HSE06 on r²SCAN geometries predicts that an O atom (bonded to 2 In and 2 Ga; 3.03 Å from the defect) at an O vacancy holding two H (charge +2; as one H on metal and a hydroxyl; the missing O was bonded to 1 In, 1 Ga and 1 Zn; nearest metals Zn at 1.9 Å, Ga at 1.9 Å, In at 2.3 Å, Ga at 3.3 Å and In at 3.7 Å) in amorphous In-Ga-Zn oxide (In:Ga:Zn = 3:2:1) (remark: such values missed their lab check; a learned potential made the glass) has a nuclear quadrupole coupling constant C_Q of ¹⁷O of 3.16 MHz.
RPBE//r²SCAN+rVV10 predicts that the reaction Si-H* + Mn(iPr-amd)2 → Si-Mn(iPr-amd)* + HiPr-amd (ligand exchange on a hydrogen-ended surface; iPr-amd = N,N'-diisopropylacetamidinato) on H-saturated Si(100)-(2×1) dimer surface, one H per dimer atom (1.18 nm² surface cell) (remark: not checked against measurements) has a reactant adsorption energy (negative if bound) of 1.82 eV, an energy change on going from the separated reactants to the separated products of 0.92 eV, a ΔE_rxn from the separated reactants to the separated products, at the most favourable site found of 0.51 eV, a reaction energy excluding product desorption (separated reactants to adsorbed products) of 1.70 eV and an E_des (product) of -0.78 eV.